Computed values

crystal; space group; system; theory; remark; result
Al2O3 on As-terminated In0.5Ga0.5As(001); -; "interstitial H (charge +1; 9.0 Å into the In0.5Ga0.5As from the interface; nearest its centre are H at 0.0 Å, As at 1.5 Å and In at 2.1 Å) in a stack"; PBEsol on HSE06 geometries; "atoms' shifts narrowly missed their lab check; one small model of the interface; the alloy is an ordered stand-in"; "change in initial-state As 3d binding energy caused by the defect at one atom 1.5 Å from its centre 0.61 eV; change in initial-state In 3d binding energy caused by the defect at one atom 2.1 Å from its centre 0.63 eV; change in initial-state As 3d binding energy caused by the defect at one atom 3.0 Å from its centre 0.33 eV; change in initial-state Ga 2p binding energy caused by the defect at one atom 3.0 Å from its centre 0.23 eV; change in initial-state Ga 2p binding energy caused by the defect at one atom 3.1 Å from its centre 0.23 eV; change in initial-state In 3d binding energy caused by the defect at one atom 3.6 Å from its centre 0.29 eV"
a-InGaZnO (In:Ga:Zn = 5:1:3); -; "Ga atom (bonded to 4 O; 3.88 Å from the defect) at an O vacancy (charge 0; the missing O was bonded to 2 In, 1 Ga and 1 Zn; nearest metals In at 1.7 Å, In at 1.9 Å, Zn at 2.6 Å, Ga at 3.2 Å and Ga at 3.3 Å)"; r2SCAN; "not checked against measurements; a learned potential made the glass; with the core hole its sign may differ"; "initial-state Ga 1s core-level binding energy shift relative to the Ga average in the defect-free film 0.12 eV; Ga 1s binding energy shift in the initial-state approximation, relative to the same atom without the defect 0.01 eV"
monoclinic zirconium(IV) oxide; -; Cl_O-Sc_Zr pair, charge -1, spin 1/2, on the O site with 3 Zr at a mean 2.09 Å, about C1 symmetry, nucleus: Zr with 7 O at 2.07 to 2.28 Å, 3.14 Å from the atom with the most spin; HSE06; "hardly checked against measurements for such a metal; much of the isotropic part may be the PAW potential's error; the isotropic part is numerically unsure by about 3 MHz; the orbital term is left out, and may be large; the isotropic part lacks core polarization"; "smallest-magnitude principal value of the ⁹¹Zr hyperfine tensor 19.6 MHz; ⁹¹Zr hyperfine interaction tensor eigenvalue of second-largest magnitude 36.7 MHz; zirconium-91 principal hyperfine coupling (largest in magnitude) 43.6 MHz"
In2O3 in the amorphous phase; -; O atom (bonded to 4 In at 2.10 to 2.41 Å), defect-free, quenched sample 6; HSE06 on r2SCAN geometries; "such values missed their lab check; a learned potential made the glass"; C_Q (e²qQ/h) of ¹⁷O 2.55 MHz
oxygen vacancy in amorphous Ga–Zn–O (Ga:Zn = 5:1); -; 174-atom sample no. 5; HSE06 + transition-state theory with r2SCAN prefactors; "a learned potential made the glass; not checked against measurements; corrected for the glass's own relaxation"; "lg(D / cm² s⁻¹) at 100 °C, Fermi level at EC, with trapping at charge 0 -30.8; lg(D / cm² s⁻¹) at 200 °C, Fermi level at EC, with trapping at charge 0 -24.4; lg(D / cm² s⁻¹) at 300 °C, Fermi level at EC, with trapping at charge 0 -20.2; lg(D / cm² s⁻¹) at 400 °C, Fermi level at EC, with trapping at charge 0 -17.3"
amorphous GaZnO_x (Ga/Zn = 1/1); -; O atom (of those within 4 Å) whose 1s level changes most at an O vacancy (charge 0); r2SCAN with half a core hole; "such values missed their lab check; a learned potential made the glass; some sites include a lasting rearrangement of the glass"; "averaged shift in the absorption threshold energy of the O K edge relative to the same atom without the defect, 4 sites bonded to 3 Ga -0.66 eV; O K-edge XANES onset energy shift with respect to the same atom in the defect-free host, averaged over the 6 sites where the absorber is bonded to 1 Ga and 2 Zn -0.51 eV; O K-edge XANES onset energy shift with respect to the same atom in the defect-free host, averaged over the 5 sites where the absorber is bonded to 1 Ga and 3 Zn 0.18 eV; average shift in the center of gravity of the O K-edge absorption spectrum relative to the same atom without the defect (32 sites) -0.04 eV; O K-edge XAS center-of-mass shift relative to the same atom with no defect (bottom of the range over 32 sites) -0.62 eV; O K-edge absorption centroid shift relative to the same atom without the defect, maximum over 32 sites 0.56 eV"
α-aluminum(III) oxide; R-3c; Sc_Al, charge +1, spin 1/2, about C1 symmetry, nucleus: Al with 6 O at 1.84 to 1.97 Å, 1.92 Å from the atom with the most spin; PBEsol on HSE06 geometries; the isotropic part lacks core polarization; "isotropic ²⁷Al HFCC -10.3 MHz; b(²⁷Al) = (A∥ − A_iso)/2 0.59 MHz"
amorphous Ga-Zn oxide (Ga:Zn = 1:2); -; O atom (bonded to 4 Zn at 1.89 to 2.12 Å), defect-free, quenched sample 4; r2SCAN; "such values missed their lab check; a learned potential made the glass; the sign means little, as η is near 1"; "C_Q (e²qQ/h) of ¹⁷O 2.15 MHz; quadrupolar asymmetry 0.92"
the gas-phase protolysis SiH3N(CH3)2 + CH3C(O)OH → SiH2(N(CH3)2)(OC(CH3)(O)) + H2; -; -; ωB97X-D3(BJ); -; "new Si–O bond length in the first product 1.71 angstrom; Mayer bond order between the newly bonded Si and O atoms in the first product 1.02; first product's Hirshfeld charge on silicon 0.42 e; H–H bond distance (new bond, second product) 0.76 angstrom; H–H Mayer bond order (newly formed bond, second product) 1.00"
α-cristobalite SiO2(101) slab bearing 4.9 single silanols (≡Si-OH) per square nanometer of surface; -; "band of the Si-O stretch of OH bonded to Si (mixed with the bend of OH bonded to Si; motion of the slab's own bonds; the lower in wavenumber of 2 such; one mode per cell) at the reacting site before the step O-MoOCl3* + H2S → O-MoOCl2(SH)* + HCl (earlier: MoOCl4 binds at O-H and loses Cl as HCl), 1.6 nm² cell"; rev-vdW-DF2; "not checked against measurements; less sure, as it couples to atoms that were held"; integrated IR absorption intensity per cell, polarised along the surface normal 31 km/mol
IrCl3 adsorbed on Ir(111) precovered with 7.8 CO per nm²; -; 1.03 nm² cell; rev-vdW-DF2; "this method missed its lab check on clean surfaces; the layer rearranges into a higher form than its reference, and a lower one may exist; it may split as it lands"; change in adsorbate binding energy from the clean surface (positive = weakened, negative = strengthened) 1.26 eV
H interstitial in 3:1:2 (In:Si:Zn) amorphous In-Si-Zn oxide; -; 145-atom sample no. 2; HISS + transition-state theory with r2SCAN prefactors; "a learned potential made the glass; the activation energy is too high, to judge by measurements on In-Ga-Zn oxides"; "log10 D (cm²/s) at 100 °C, q = +1 -21.1; log10 D (cm²/s) at 200 °C, q = +1 -16.8; log10 D (cm²/s) at 300 °C, q = +1 -14.0; log10 D (cm²/s) at 400 °C, q = +1 -12.1"
amorphous GaZnO_x (Ga/Zn = 2/1); -; Zn atom (bonded to 4 O at 1.91 to 2.09 Å), defect-free, quenched sample 8; HSE06 on r2SCAN geometries; "such values missed their lab check; a learned potential made the glass"; QCC C_Q for Zn-67 32.0 MHz
hexagonal boron nitride; -; B_N-N_B pair, at the measured lattice, charge +1, spin 1/2, about Cs symmetry, nucleus: B with 2 N at 1.38 to 1.41 Å and 1 B at 1.69 Å, 2.41 Å from the atom with the most spin; HSE06; -; "nuclear quadrupole coupling constant of ¹¹B 4.30 MHz; η_EFG 0.39; spin density integrated over the atom's Voronoi cell 0.024 electrons; s-orbital spin population in the atom's PAW sphere -0.001 electrons; Np↑ − Np↓ in the atom's PAW sphere 0.005 electrons"
(-111) surface of monoclinic HfO2, hydroxylated with 2.3 terminal and 2.3 bridging OH per nm²; -; reaction O-H* + TiI4 → O-TiI3* + HI (first ligand exchange), 1.31 nm² cell; r2SCAN+rVV10; -; outward dipole of the supercell after the reaction and removal of any gaseous by-product, minus that of the pre-reaction surface -0.59 e Å
CuInP2S6-type monolayer of CuAlP2Se6; -; in a form that is antipolar, with alternate rows of cells reversed, on the polar form's lattice; r2SCAN+rVV10; not checked against measurements; energy difference ΔE vs. the polar structure -76.4 meV per 10-atom cell